Simulation summary

An In atom (bonded to 6 O; to 5 O without the defect; 2.84 Å from the defect) at interstitial H (charge -1; as a hydroxyl; nearest metals Ga at 2.4 Å, Ga at 2.5 Å, Ga at 2.7 Å, In at 2.8 Å and Ga at 2.9 Å) in non-crystalline InGaZnO4 was studied in LAK on r2SCAN geometries (remark: such values missed their lab check, which had only other elements; a learned potential made the glass; it may ionize in a larger cell; metals trap two of the electrons, and in HSE06 such forms are almost never as stable as charge +1), where its quadrupole coupling C_Q of ¹¹⁵In equals -199 MHz.
gaseous Nb2I10 in the saturated vapor over solid Nb2I10 (molecular crystal, sp. gr. P-1, Z(primitive) = 1) was studied in rev-vdW-DF2 (remark: this method missed its lab check on differences between like compounds; melting and decomposition are ignored; the crystal's vibrations may need more k-points; this functional's sublimation energies depend on the pseudopotentials), where its mole fraction (at the temperature where the vapor pressure is 1 Torr) equals 1.6e-06.
Within GGA-PBEsol, B at the Σ9 (114)[1-10] symmetric tilt grain boundary in fcc Ir (one solute atom per 1.25 nm²) (remark: the same calculation in r2SCAN missed its lab check) is found to have a segregation energy from an interstitial site in bulk Ir (negative if bound) (most stable site) of -1.90 eV.
the elementary step N2_ads → 2 N_ads at the Si-terminated NiSi2(111) surface was studied in harmonic transition-state theory on RPBE//rev-vdW-DF2 (remark: the surface itself rearranges; a much lower path may exist), where its log10 of the forward rate constant in s⁻¹ (200 °C) equals -24.9, its log10 of the forward rate constant in s⁻¹ (300 °C) equals -19.0, its log10 of the forward rate constant in s⁻¹ (400 °C) equals -14.8, its log10 of the backward rate constant in s⁻¹ (300 °C, per site at unit coverages) equals -0.5 and its log10 of the reaction probability per collision from the gas (300 °C) equals -32.6.
Within transition-state theory on r2SCAN-D4//PBE0-D3(BJ) with Lindemann falloff, the gas-phase reaction AlH2(Me-amd) → AlH(CH3NC(CH2)NCH3) + H2 (Me-amd: N,N'-dimethylacetamidinate) (remark: the same calculation in ωB97M-V missed its lab check on main-group rates) is found to have a log10 of the rate constant in s⁻¹ (300 °C, in 100 Pa of N2) of -6.5.
titanium vacancy in amorphous Ti42Si8N50 (avg. over sites) was studied in r²SCAN (remark: not checked against measurements; a learned potential made the glass; other atoms move most in some hops; sites were chosen for an easy hop of the host's atom), where its barrier for a neighbouring Ti atom to hop in equals 1.04 eV.
The reaction MoCl5 → MoCl4* + Cl* at a full inhibitor layer of methanesulfonic acid (bound by MeSO3H → CH3SO3* + ½ H2; 5.9 per nm²), less one molecule per cell, on bare molybdenum(110) (surface cell area 1.54 nm²) was studied in r2SCAN+rVV10 (remark: not checked against measurements; the reference layer relaxed to a lower form), where its reaction energy (from the separated reactants to the adsorbed products) equals -1.57 eV.
Within B2GP-PLYP-D3(BJ)//ωB97X-D3(BJ), the gas-phase dissociative ionization e⁻ + SiH3Me → SiH3⁺ + CH3 + 2 e⁻ (remark: not checked against measurements) is found to have a thermochemical threshold energy at 0 K of 11.69 eV.
A C atom (in C2H4O2; bonded to 3 H and C) of reacted acetic acid (inserted into a surface Si-Si bond) on 2×1-reconstructed Si(100) slab with both atoms of every dimer singly F-terminated (surface concentration Γ = 0.85 nm⁻²) was studied in PBEsol ΔSCF on r2SCAN+rVV10 geometries (remark: other products may be lower), where its core-level C 1s binding energy (from the vacuum level of the adsorbate-free surface, calibrated to one measured line) equals 290.98 eV.
Within ωB97M-V/C-PCM//B3LYP-D4, the aqueous cleavage of the Sn-O bond of Sn(OH)3-OSn(OH)3 (a cluster model of SnO2) by F⁻ (4 further explicit waters, etchant at 1 mol/L, a path on which the metal first binds the new group) (remark: this method missed its lab check; the metal has fewer neighbors than in many solids, so may react far more easily than its film; the metal may hold too few waters; ωB97M-V's barriers on metals are below measured ones; forms with a further bridge, which can be much lower, were left out) is found to have a Gibbs energy barrier at 25 °C (largest rise from the reactants or any minimum reached first) of 50.7 kJ/mol and a log10 of the Eyring rate per bond in s⁻¹ (25 °C, 1 mol/L of etchant) of 3.9.
Within rev-vdW-DF2//r2SCAN+rVV10, the etch step (*N)2SiF2 + HF(g) + NH3(g) → (*N)SiF3 + *NH + NH3(g) (HF breaking the Si-N back bond, with NH3 as the proton's relay; once the site has reacted with 1 HF) on amorphous Si3N4 substrate covered with NH2 at 4.3 per nm² and NH at 4.3 per nm² (attack on the 1.75 Å bond of the Si with pre-reaction bonds to F (1.59, 1.61 Å) and N (1.73, 1.75 Å), in a cell of 1.16 nm²) (remark: not checked against measurements; one patch of a glass that a learned potential made; one site of one small amorphous model; the surface is metastable, as it has a lower form) is found to have a co-adsorption energy of both molecules before reaction (negative if bound) of -1.21 eV.
A Cl atom (bonded to Si of the surface) of reacted MoOCl4 (split into Cl3MoO (on O) and Cl (on Si)) on a-SiO2 (4.1 F/nm²) (surface concentration Γ = 0.69 nm⁻²) was studied in r2SCAN ΔSCF on r2SCAN+rVV10 geometries (remark: its lab check passed, but had no case like this; one small patch, and a learned potential made the glass; the surface is metastable, as it has a lower form; other products may be lower), where its core-level Cl 2p3/2 binding energy (from the vacuum level of the adsorbate-free surface, calibrated to one measured line) equals 206.06 eV.
The reaction Cl* + H* → HCl(g) (recombinative desorption) at the two atoms of one dimer (Si-Cl and Si-H) on H-terminated Si0.75Ge0.25(001)-(2×1) apart from the reaction site, pseudomorphically strained to Si (−1.0%) (2.36 nm² supercell) was studied in transition-state theory on ωB97M-V//r2SCAN+rVV10 (remark: r2SCAN+rVV10 missed its lab check on barriers; one random arrangement of the alloy; the products lie above the transition state; the saddle may be that of another motion), where its log10 of the rate constant of crossing the barrier in s⁻¹ (400 °C) equals -6.5, its log10 of the rate constant of crossing the barrier in s⁻¹ (600 °C) equals -1.6, its log10 of the rate constant of crossing the barrier in s⁻¹ (800 °C) equals 1.5 and its log10 of the rate constant of crossing the barrier in s⁻¹ (1000 °C) equals 3.6.
Within r2SCAN-D4/SMD//B3LYP-D4, the splitting of Si(GeH3)(OH)2-GeH3 (model cluster for SiGe) at its Si–Ge bond by the HF2⁻ anion together with the NH4⁺ cation in aqueous medium (explicit solvation by 3 extra waters, 1 molar etchant in preassociated form, associative channel) (remark: this method missed its lab check; the change with temperature is unreliable; ωB97M-V's barriers for Ge and SiGe are far above those from measured etch rates) is found to have a log10 of the Eyring rate per bond in s⁻¹ (80 °C, 1 mol/L of preassociated etchant) of 5.3.
Within r2SCAN ΔSCF, an O atom (neighbours Zn at 1.93 Å (which has 4 O), Zn at 2.06 Å (4 O), Zn at 2.07 Å (4 O), In at 2.18 Å (5 O); 2.58 Å from the defect) at an O vacancy (charge +2; the missing O was bonded to 2 In and 2 Zn; nearest metals In at 2.2 Å, Zn at 2.3 Å, Zn at 2.4 Å, In at 2.5 Å and In at 3.4 Å) in amorphous InGaZnO_x (In/Ga/Zn molar ratio 4/2/3) (remark: not checked against measurements; a learned potential made the glass; without the cell's charged background, about 0.2 eV higher per unit of positive charge) is found to have a core-level O 1s binding-energy shift (relative to its element's mean in the defect-free film) of 0.11 eV.
Ge in place of one Sc atom in the top plane of the Sc-terminated ScSi(010) surface (axes c < a < b) was studied in BEEF-vdW on rescaled rev-vdW-DF2 geometries (remark: the same calculation in rev-vdW-DF2 missed its lab check on pure metals; run without spin, though it may be magnetic; reference state: run without spin, though it may be magnetic), where its segregation energy (from the like site 4.8 Å deep, negative if this site is favored) equals -1.22 eV.